* PdSnSe₄, 2D form: GGA-PBEsol electron affinity χ 5.06 eV
* Au₄Ag₇Sb [C2/m], (110) surface plane, 11.2 Å thin film: LDA (remark: doubtful: it includes the strain energy of another functional's geometry) surface formation energy 1.46 J m⁻²
* Ta₃VPt₈Ni₄ [I222]: HSE (remark: doubtful: it includes the strain energy of another functional's geometry) TaPt₂Ni–VPt₂Ni mixing energy (I-4m2 endmembers as reference) -45.75 meV/atom
* Ba₃NbFe₂O₉ [P-3m1], neutral Ba-site vacancy (V_Ba) (site 1 of 2), 30-atom supercell: PBEsol+DMFT maximum long-time d-shell magnetic moment in the paramagnetic phase 4.070 μB, maximum instantaneous local moment of a d shell 4.190 μB
* ZrTeSe₄ [P2/m], Sc-on-Zr substitution (Sc_Zr), 1 out of 4: r2SCAN+D3(BJ) reflectivity at 589 nm 44.14 %, refractive index at 589 nm 3.795, k (589 nm) 2.045, refractive index at 193 nm 0.999, k (193 nm) 1.668
* Sr2AgO2Br [R-3m], Pb substituting for Ag, 1 in 4: LDA (remark: doubtful: the moment doesn't fit the electron count, so bands are partly filled on this k-mesh) total magnetic moment per cell 0.670 μB, largest local magnetic moment (spin contribution) 0.206 μB
* Cs3RbK2Sb2 [P3m1], Ba substituting for K (site 1 of 2), 1 in 8: LDA (remark: doubtful: it includes the strain energy of another functional's geometry) substitution energy E_sub -0.08 eV
* gittinsite (CaZrSi₂O₇), Ga-on-Si substitution (Ga_Si), 1 out of 6: PET-OMat-S (machine-learned potential) substitution energy E_sub 4.79 eV